formula & space group & method & net moment per magnetic atom from an unconstrained noncollinear calculation [Bohr magnetons] \\
\hline
SrMnAsF & P4/nmm & r2SCAN & 0.00 \\